Computed values

adsorbate-free Ge(001)-(2×1) strained biaxially by −1.5% in the surface plane, reaction SiHCl3(g) → SiHCl2* + Cl* (dissociative adsorption; the two halves go to the two atoms of one dimer) at whichever two nearby dimer atoms give the lowest path (bare Ge and bare Ge), 2.48 nm² simulation cell; transition-state theory on r2SCAN+rVV10 (remark: this method missed its lab check on barriers); log10 of the number of barrier crossings per second per free site from the gas at 1 Torr, 300 °C 0.5; log10 of the number of barrier crossings per second per free site from the gas at 1 Torr, 400 °C 0.6; log10 of the number of barrier crossings per second per free site from the gas at 1 Torr, 500 °C 0.6; log10 of the rate constant in s⁻¹ from the adsorbed state at 300 °C 8.5; log10 of the rate constant in s⁻¹ from the adsorbed state at 400 °C 9.0; log10 of the rate constant in s⁻¹ from the adsorbed state at 500 °C 9.3
EtSH adsorbed on a free monolayer of MoS2, intact molecule, surface coverage 0.72 nm^-2; r2SCAN+rVV10; Q_Bader(adsorbate), net 0.01 e; vacuum-level change caused by the adsorbate 0.04 eV
MoP (molybdenum phosphide) (space group P-6m2), freestanding 0.63-nm-diameter nanowire oriented along the [10-10] direction, 12-atom Mo₆P₆ repeat unit, axial transport at 300 K; r²SCAN (remark: not checked against measurements; partly reconstructed from the ideal cut); G_ball (ΔEF = -0.2 eV) 2.00 G₀; G_ball (ΔEF = -0.1 eV) 2.00 G₀; G_ball (ΔEF = +0.1 eV) 1.69 G₀; G_ball (ΔEF = +0.2 eV) 1.00 G₀
Si(111) covered by 1 ML H (one per top Si atom), etch step (*Si)SiF3 + HCl(g) → *SiH + SiClF3(g) (HCl breaking the last Si-Si back bond; once the site has reacted with 2 HF), in-plane supercell area: 1.15 nm2; rev-vdW-DF2//r2SCAN+rVV10 (remark: not checked against measurements; other bonds change too); E(adsorbed products) − E(separated reactants) -0.62 eV
F interstitial in a TiN(001)/amorphous HfO₂/TiN(001) stack, at interface 1, 1.7 Å away from the last atomic plane of the electrode, 8.6×10¹³ cm⁻²; GGA-PBEsol (remark: one site in one model); number of electrons the electrode gains from the defect, from Bader analysis -0.43; Bader charge of the F atom -0.77 e
the gas-phase reaction [ZrPh4]2 → 2 ZrPh4; a collision-limit estimate on PBE0-D3(BJ) (remark: not checked against measurements; at the collision or kT/h limit); upper limit of log10 k∞ (k∞ in s⁻¹) at 200 °C 13.0; upper limit of log10 k∞ (k∞ in s⁻¹) at 300 °C 13.1
CuAu-I ordered In₀.₅Ga₀.₅As, substitutional iridium on the gallium site, net magnetization 1 μB (q = +1), 2 μB (q = 0); DD-r2SCAN + one-dimensional multiphonon theory with HSE06 coupling (remark: the spin is unsure; from an extrapolated curve; such values missed their lab check badly, and real capture can be far faster); direct MPE hole capture cross section at room temperature (initial charge 0) 2.6e-16 cm²
alpha-quartz silica (space group P3₂21), substitutional zirconium on the silicon site, net magnetization 0 μB (q = 0), 1 μB (q = -1); DD-r2SCAN + one-dimensional multiphonon theory with HSE06 coupling (remark: the same atoms are lower as another defect; from an extrapolated curve; such values missed their lab check badly, and real capture can be far faster); electron capture cross-section σn at room temperature via direct multiphonon emission, defect charge q = 0 before capture 4.9e-14 cm²